Calculations on one Cu atom on free-standing monolayer 1H-MoTe2 with one Te vacancy in the upper face (where it lands from below) with r2SCAN+rVV10 (remark: this method missed its lab check) yield a z coordinate relative to the sheet's mid-plane of -2.82 angstrom.
Calculations on one Sn atom on free-standing monolayer 1H-TaS2 with O in place of one S of the upper face (where it lands from below) with rev-vdW-DF2 (remark: the same calculation in r2SCAN+rVV10 missed its lab check) yield a z coordinate relative to the sheet's mid-plane of -3.31 angstrom.
Calculations on single Al atom on free-standing monolayer 1H-MoTe₂ with one Te of the top layer substituted by O (activated state for permeation through the membrane) with r2SCAN+rVV10 yield a z coordinate relative to the sheet's mid-plane of -2.52 angstrom, a net atomic charge of Al from Bader analysis of 1.63 e, a Hirshfeld spin moment of Al of 0.12 Bohr magnetons, a total spin moment of the cell of 1 Bohr magnetons, a nearest-neighbour Al–Te distance of 2.51 angstrom and a nearest-neighbour Al–Mo distance of 2.74 angstrom.
Calculations on single Sn atom on Se-deficient freestanding monolayer 1H-WSe₂, one Se atom removed from the top surface (initial adsorption site, atom arriving from below) with r2SCAN+rVV10 (remark: this method missed its lab check) yield a z coordinate relative to the sheet's mid-plane of -4.40 angstrom.
With r2SCAN+rVV10, we obtain for Ni single atom on free-standing 1L h-BN with a 5-7-7-5 Stone-Wales defect (adsorbed from above) (remark: this method missed its lab check; the atom heals the defect) a z coordinate relative to the sheet's mid-plane of 1.57 angstrom.
With r2SCAN+rVV10, we obtain for single Rh atom on free-standing monolayer 1H-MoTe₂ with one Te of the top layer substituted by O (at the lowest-energy site) a z coordinate relative to the sheet's mid-plane of -0.08 angstrom, a net atomic charge of Rh from Bader analysis of -0.22 e, a Hirshfeld spin moment of Rh of 0.04 Bohr magnetons, a total spin moment of the cell of 1 Bohr magnetons, a nearest-neighbour Rh–O distance of 2.27 angstrom and a nearest-neighbour Rh–Mo distance of 2.44 angstrom.
With r2SCAN+rVV10, we obtain for one Bi atom on free-standing monolayer InSe with one Se vacancy in the upper face (where it lands from below) (remark: this method missed its lab check) a z coordinate relative to the sheet's mid-plane of -4.06 angstrom.
Calculations on Ag single atom + 2 V_S (adjacent, both top layer) in free-standing 1H-WS₂ monolayer (initial adsorption site, atom arriving from below) with r2SCAN+rVV10 (remark: this method missed its lab check) yield a z coordinate relative to the sheet's mid-plane of -3.49 angstrom.
Calculations on Y single atom + V_S(top) in free-standing 1T-PtS₂ monolayer (adsorbed from above) with r2SCAN+rVV10 (remark: this method missed its lab check) yield a z coordinate relative to the sheet's mid-plane of 1.66 angstrom.
With r2SCAN+rVV10, we obtain for single Re atom on free-standing monolayer 1H-MoS₂ with one S of the top layer substituted by O (adsorbed from above) (remark: this method missed its lab check) a z coordinate relative to the sheet's mid-plane of 1.79 angstrom.
Calculations on Sn single atom + V_S(top) in free-standing 1T-ZrS₂ monolayer (activated state for permeation through the membrane) with r2SCAN+rVV10 yield a z coordinate relative to the sheet's mid-plane of -1.41 angstrom, a net atomic charge of Sn from Bader analysis of 0.27 e, a Hirshfeld spin moment of Sn of 0.01 Bohr magnetons, a total spin moment of the cell of 0 Bohr magnetons, a nearest-neighbour Sn–S distance of 2.37 angstrom and a nearest-neighbour Sn–Zr distance of 2.77 angstrom.
With r2SCAN+rVV10, we obtain for single Sn atom on S-deficient freestanding monolayer 1H-WS₂, one S atom removed from the top surface (activated state for permeation through the membrane) a z coordinate relative to the sheet's mid-plane of -1.27 angstrom, a net atomic charge of Sn from Bader analysis of 0.72 e, a Hirshfeld spin moment of Sn of 0.02 Bohr magnetons, a total spin moment of the cell of 0 Bohr magnetons, a nearest-neighbour Sn–S distance of 2.23 angstrom and a nearest-neighbour Sn–W distance of 2.45 angstrom.
Calculations on one Au atom on free-standing monolayer 1H-MoS2 with two neighbouring S vacancies in the upper face (at the transition state for passing through) with r2SCAN+rVV10 yield a z coordinate relative to the sheet's mid-plane of -1.48 angstrom, a net atomic charge of Au from Bader analysis of -0.11 e, a Hirshfeld spin moment of Au of 0.03 Bohr magnetons, a total spin moment of the cell of 1 Bohr magnetons, a nearest-neighbour Au–S distance of 2.22 angstrom and a nearest-neighbour Au–Mo distance of 2.57 angstrom.
With r2SCAN+rVV10, we obtain for K adatom on free-standing 1H-MoS₂ monolayer with a MoS_3 vacancy cut from the upper face, one Mo removed with three of its S neighbours (adsorbed from above) (remark: this method missed its lab check) a z coordinate relative to the sheet's mid-plane of 3.05 angstrom.
With r2SCAN+rVV10, we obtain for one Ti atom on free-standing monolayer 1T-PtSe2 with one Pt vacancy (where it lands from above) (remark: this method missed its lab check; the atom pulls one of the sheet's from its place) a z coordinate relative to the sheet's mid-plane of 0.13 angstrom.
Calculations on one W atom on free-standing monolayer 1H-WSe2 with two neighbouring Se vacancies in the upper face (at the transition state for passing through) with r2SCAN+rVV10 yield a z coordinate relative to the sheet's mid-plane of 0.34 angstrom, a net atomic charge of W from Bader analysis of 0.52 e, a Hirshfeld spin moment of W of 0.41 Bohr magnetons, a total spin moment of the cell of 0 Bohr magnetons, a nearest-neighbour W–Se distance of 2.50 angstrom and a closest W-W contact of 2.51 angstrom.
Calculations on W single atom + V_S(top) in free-standing 1T-TiS₂ monolayer (at the lowest-energy site) with r2SCAN+rVV10 yield a z coordinate relative to the sheet's mid-plane of -0.05 angstrom, a net atomic charge of W from Bader analysis of 1.42 e, a nearest-neighbour W–S distance of 2.31 angstrom and a nearest-neighbour W–Ti distance of 2.69 angstrom.
With r2SCAN+rVV10, we obtain for Ag adatom on free-standing 1H-WSe₂ monolayer with a WSe_3 vacancy cut from the upper face, one W removed with three of its Se neighbours (adsorbed from above) (remark: this method missed its lab check) a z coordinate relative to the sheet's mid-plane of 1.61 angstrom.
With r2SCAN+rVV10, we obtain for single Al atom on Se-deficient freestanding monolayer 1H-WSe₂, one Se atom removed from the top surface (adsorbed from above) (remark: this method missed its lab check) a z coordinate relative to the sheet's mid-plane of 1.97 angstrom.
With r2SCAN+rVV10, we obtain for Na single atom + V_S(top) in free-standing 1T-HfS₂ monolayer (activated state for permeation through the membrane) a z coordinate relative to the sheet's mid-plane of 1.54 angstrom, a net atomic charge of Na from Bader analysis of 0.87 e, a nearest-neighbour Na–S distance of 2.81 angstrom, a nearest-neighbour Na–Hf distance of 3.25 angstrom and a sheet deformation energy of 3.39 eV.
Calculations on one Li atom on free-standing monolayer 1H-TaS2 with O in place of one S of the upper face (where it lands from above) with rev-vdW-DF2 (remark: the same calculation in r2SCAN+rVV10 missed its lab check) yield a z coordinate relative to the sheet's mid-plane of 2.60 angstrom.
Calculations on single Ru atom on suspended single-layer InSe with one V_Se in the top face (at the lowest-energy site) with r2SCAN+rVV10 yield a z coordinate relative to the sheet's mid-plane of -0.01 angstrom, a net atomic charge of Ru from Bader analysis of -0.68 e, a Hirshfeld spin moment of Ru of 0.00 Bohr magnetons, a total spin moment of the cell of 0 Bohr magnetons, a nearest-neighbour Ru–In distance of 2.59 angstrom and a nearest-neighbour Ru–Se distance of 2.74 angstrom.
With r2SCAN+rVV10, we obtain for Na single atom + 2 V_S (adjacent, both top layer) in free-standing 1H-WS₂ monolayer (initial adsorption site, atom arriving from below) (remark: this method missed its lab check) a z coordinate relative to the sheet's mid-plane of -3.62 angstrom.
With r2SCAN+rVV10, we obtain for single Hf atom on unsupported 1H-phase WSe₂ monolayer with one W atom removed (initial adsorption site, atom arriving from below) (remark: this method missed its lab check) a z coordinate relative to the sheet's mid-plane of 0.00 angstrom.
Calculations on one Mo atom on free-standing monolayer 1T-PtS2 with one S vacancy in the upper face (where it lands from below) with r2SCAN+rVV10 (remark: this method missed its lab check) yield a z coordinate relative to the sheet's mid-plane of -2.39 angstrom.
With rev-vdW-DF2, we obtain for one Pb atom on free-standing monolayer 1H-TaS2 with one S vacancy in the upper face (where it lands from below) (remark: the same calculation in r2SCAN+rVV10 missed its lab check) a z coordinate relative to the sheet's mid-plane of -3.32 angstrom.
Calculations on single Mn atom on free-standing monolayer 1H-TaS₂ with one S of the top layer substituted by O (adsorbed from above) with rev-vdW-DF2 (remark: the same calculation in r2SCAN+rVV10 missed its lab check) yield a z coordinate relative to the sheet's mid-plane of 2.16 angstrom.
Calculations on In single atom + V_Se(top) in free-standing 1T-PtSe₂ monolayer (initial adsorption site, atom arriving from below) with r2SCAN+rVV10 (remark: this method missed its lab check) yield a z coordinate relative to the sheet's mid-plane of -3.20 angstrom.
Calculations on one Al atom on free-standing monolayer h-BN with a single N vacancy (where it lands from below) with r2SCAN+rVV10 (remark: this method missed its lab check) yield a z coordinate relative to the sheet's mid-plane of -1.87 angstrom.
With r2SCAN+rVV10, we obtain for one O atom on free-standing monolayer 1H-MoS2 with O in place of one S of the upper face (where it lands from above) a height above the sheet's mid-plane of 2.91 Å, a net atomic charge of O from Bader analysis of -1.16 e, a magnetic moment in the PAW sphere of O of 0.00 μB, a shortest distance between the guest O and the S atoms of the sheet of 1.47 angstrom, a maximum displacement magnitude u_max among sheet atoms of 0.11 angstrom and a M_tot (spin) of 0.00 Bohr magnetons.
Calculations on Ir/h-BN free-standing monolayer with a pentagon-heptagon grain boundary, tilt angle 21.8°, homoelemental N-N bonds (one Ir atom) (adsorbed from above) with r2SCAN+rVV10 (remark: this method missed its lab check) yield a z coordinate relative to the sheet's mid-plane of 2.00 angstrom.
With r2SCAN+rVV10, we obtain for Au single atom + V_S(top) in free-standing 1T-ZrS₂ monolayer (adsorbed from above) (remark: this method missed its lab check) a z coordinate relative to the sheet's mid-plane of 1.61 angstrom.